DFT results

[r2SCAN+rVV10] amorphous Hf74Ta18Ge8 oxide (remark: a learned potential made the glass; this method failed its lab check; its conductivities tend to be low): AF thermal conductivity at 300 K = 0.786 W/m-K, coefficient of thermal diffusivity at 300 K = 0.321 mm²/s
[r2SCAN+rVV10] amorphous In2O3–Al2O3–ZnO (74.8 mol% In2O3, 12.1 mol% Al2O3, 13.1 mol% ZnO) (remark: a learned potential made the glass; this method failed its lab check; its conductivities tend to be low): AF thermal conductivity at 300 K = 0.798 W/m-K, coefficient of thermal diffusivity at 300 K = 0.316 mm²/s
[r2SCAN+rVV10] amorphous Ge24Te26S50 (at.%) (remark: a learned potential made the glass; this method failed its lab check; its conductivities tend to be low): AF thermal conductivity at 300 K = 0.147 W/m-K, coefficient of thermal diffusivity at 300 K = 0.121 mm²/s
[r2SCAN+rVV10] amorphous Ge5P15Te45Se35 (at.%) (remark: a learned potential made the glass; this method failed its lab check; its conductivities tend to be low): AF thermal conductivity at 300 K = 0.135 W/m-K, coefficient of thermal diffusivity at 300 K = 0.110 mm²/s
[r2SCAN+rVV10] amorphous Sb25As14Se61 (remark: a learned potential made the glass; this method failed its lab check; its conductivities tend to be low): AF thermal conductivity at 300 K = 0.162 W/m-K, coefficient of thermal diffusivity at 300 K = 0.122 mm²/s
[r2SCAN+rVV10] amorphous SiO2–Al2O3–B2O3–P2O5 (76.5 mol% SiO2, 12.3 mol% Al2O3, 7.4 mol% B2O3, 3.7 mol% P2O5) (remark: a learned potential made the glass; this method failed its lab check; its conductivities tend to be low): AF thermal conductivity at 300 K = 0.876 W/m-K, coefficient of thermal diffusivity at 300 K = 0.505 mm²/s
[r2SCAN+rVV10] amorphous Al2O3–P2O5–B2O3 (52 mol% Al2O3, 27 mol% P2O5, 21 mol% B2O3) (remark: a learned potential made the glass; this method failed its lab check; its conductivities tend to be low): AF thermal conductivity at 300 K = 0.827 W/m-K, coefficient of thermal diffusivity at 300 K = 0.429 mm²/s
[r2SCAN+rVV10] amorphous HfO2–Sc2O3 (87.6 mol% HfO2, 12.4 mol% Sc2O3) (remark: a learned potential made the glass; this method failed its lab check; its conductivities tend to be low): AF thermal conductivity at 300 K = 0.849 W/m-K, coefficient of thermal diffusivity at 300 K = 0.333 mm²/s
[r2SCAN+rVV10] amorphous ZnO–SnO2–WO3 (53 mol% ZnO, 34 mol% SnO2, 13 mol% WO3) (remark: a learned potential made the glass; this method failed its lab check; its conductivities tend to be low): AF thermal conductivity at 300 K = 0.712 W/m-K, coefficient of thermal diffusivity at 300 K = 0.282 mm²/s
[r2SCAN+rVV10] amorphous Ge39Te21Se40 (at.%) (remark: a learned potential made the glass; this method failed its lab check; its conductivities tend to be low): AF thermal conductivity at 300 K = 0.150 W/m-K, coefficient of thermal diffusivity at 300 K = 0.115 mm²/s
[r2SCAN+rVV10] amorphous In75Si19Sn6 oxide (remark: a learned potential made the glass; this method failed its lab check; its conductivities tend to be low): AF thermal conductivity at 300 K = 0.713 W/m-K, coefficient of thermal diffusivity at 300 K = 0.295 mm²/s
[r2SCAN+rVV10] amorphous B44C56 (at.%, 2.501 g/cc) (remark: a learned potential made the glass; this method failed its lab check; its conductivities tend to be low): AF thermal conductivity at 300 K = 1.85 W/m-K, coefficient of thermal diffusivity at 300 K = 0.801 mm²/s
[r2SCAN+rVV10] amorphous ZrO2-TiO2 (molar ratio 53:47) (remark: a learned potential made the glass; this method failed its lab check; its conductivities tend to be low): AF thermal conductivity at 300 K = 1.05 W/m-K, coefficient of thermal diffusivity at 300 K = 0.410 mm²/s
[r2SCAN+rVV10] amorphous Si0.95Al0.05O1.05N0.62 (remark: a learned potential made the glass; this method failed its lab check; its conductivities tend to be low): AF thermal conductivity at 300 K = 1.00 W/m-K, coefficient of thermal diffusivity at 300 K = 0.553 mm²/s
[r2SCAN+rVV10] amorphous Al2O3–SiO2–ZrO2 (53.8 mol% Al2O3, 38.5 mol% SiO2, 7.7 mol% ZrO2) (remark: a learned potential made the glass; this method failed its lab check; its conductivities tend to be low): AF thermal conductivity at 300 K = 1.20 W/m-K, coefficient of thermal diffusivity at 300 K = 0.537 mm²/s
[r2SCAN+rVV10] amorphous SiO2–MgO (85 mol% SiO2, 15 mol% MgO) (remark: a learned potential made the glass; this method failed its lab check; its conductivities tend to be low): AF thermal conductivity at 300 K = 0.938 W/m-K, coefficient of thermal diffusivity at 300 K = 0.541 mm²/s
[r2SCAN+rVV10] amorphous Ge33Te67 (at.%) (remark: a learned potential made the glass; this method failed its lab check; its conductivities tend to be low): AF thermal conductivity at 300 K = 0.139 W/m-K, coefficient of thermal diffusivity at 300 K = 0.116 mm²/s
[r2SCAN+rVV10] amorphous ZnO–SiO2–WO3 (50 mol% ZnO, 30 mol% SiO2, 20 mol% WO3) (remark: a learned potential made the glass; this method failed its lab check; its conductivities tend to be low): AF thermal conductivity at 300 K = 0.538 W/m-K, coefficient of thermal diffusivity at 300 K = 0.251 mm²/s
[r2SCAN+rVV10] amorphous Ge36Si14Se50 (at.%) (remark: a learned potential made the glass; this method failed its lab check; its conductivities tend to be low): AF thermal conductivity at 300 K = 0.187 W/m-K, coefficient of thermal diffusivity at 300 K = 0.131 mm²/s
[r2SCAN+rVV10] amorphous Si64C20H8N8 at 2.580 g/cm³ (remark: a learned potential made the glass; this method failed its lab check; its conductivities tend to be low): AF thermal conductivity at 300 K = 0.832 W/m-K, coefficient of thermal diffusivity at 300 K = 0.430 mm²/s
[r2SCAN+rVV10] amorphous TiO2–La2O3–HfO2 (58.2 mol% TiO2, 21.2 mol% La2O3, 20.6 mol% HfO2) (remark: a learned potential made the glass; this method failed its lab check; its conductivities tend to be low): AF thermal conductivity at 300 K = 0.818 W/m-K, coefficient of thermal diffusivity at 300 K = 0.339 mm²/s
[r2SCAN+rVV10] amorphous Si50Te50 (remark: a learned potential made the glass; this method failed its lab check; its conductivities tend to be low): AF thermal conductivity at 300 K = 0.145 W/m-K, coefficient of thermal diffusivity at 300 K = 0.124 mm²/s
[r2SCAN+rVV10] amorphous Si90Zr10 oxynitride with 20% N (remark: a learned potential made the glass; this method failed its lab check; its conductivities tend to be low): AF thermal conductivity at 300 K = 0.880 W/m-K, coefficient of thermal diffusivity at 300 K = 0.483 mm²/s
[r2SCAN+rVV10] amorphous H15N35Si50 (2.273 g/cc) (remark: a learned potential made the glass; this method failed its lab check; its conductivities tend to be low): AF thermal conductivity at 300 K = 0.770 W/m-K, coefficient of thermal diffusivity at 300 K = 0.441 mm²/s
[r2SCAN+rVV10] amorphous Ta2O5–TiO2 (34.2 mol% Ta2O5, 65.8 mol% TiO2) (remark: a learned potential made the glass; this method failed its lab check; its conductivities tend to be low): AF thermal conductivity at 300 K = 0.806 W/m-K, coefficient of thermal diffusivity at 300 K = 0.337 mm²/s
[r2SCAN+rVV10] amorphous Al0.42Y0.32Hf0.26O0.9N0.49 (remark: a learned potential made the glass; this method failed its lab check; its conductivities tend to be low): AF thermal conductivity at 300 K = 0.781 W/m-K, coefficient of thermal diffusivity at 300 K = 0.339 mm²/s
[r2SCAN+rVV10] amorphous Si79Al21 oxide (remark: a learned potential made the glass; this method failed its lab check; its conductivities tend to be low): AF thermal conductivity at 300 K = 0.923 W/m-K, coefficient of thermal diffusivity at 300 K = 0.534 mm²/s
[r2SCAN+rVV10] amorphous Sb28Si20Te30Se22 (remark: a learned potential made the glass; this method failed its lab check; its conductivities tend to be low): AF thermal conductivity at 300 K = 0.122 W/m-K, coefficient of thermal diffusivity at 300 K = 0.105 mm²/s
[r2SCAN+rVV10] amorphous O66.67Hf16.67Si16.67 (remark: a learned potential made the glass; this method failed its lab check; its conductivities tend to be low): AF thermal conductivity at 300 K = 0.585 W/m-K, coefficient of thermal diffusivity at 300 K = 0.288 mm²/s
[r2SCAN+rVV10] amorphous Al2O3–CaO–SiO2 (35.1 mol% Al2O3, 47.3 mol% CaO, 17.6 mol% SiO2) (remark: a learned potential made the glass; this method failed its lab check; its conductivities tend to be low): AF thermal conductivity at 300 K = 1.05 W/m-K, coefficient of thermal diffusivity at 300 K = 0.478 mm²/s
[r2SCAN+rVV10] amorphous Si0.61Y0.39O0.6N0.8 (remark: a learned potential made the glass; this method failed its lab check; its conductivities tend to be low): AF thermal conductivity at 300 K = 0.843 W/m-K, coefficient of thermal diffusivity at 300 K = 0.400 mm²/s
[r2SCAN+rVV10] amorphous Al78Hf22 oxide (remark: a learned potential made the glass; this method failed its lab check; its conductivities tend to be low): AF thermal conductivity at 300 K = 1.10 W/m-K, coefficient of thermal diffusivity at 300 K = 0.444 mm²/s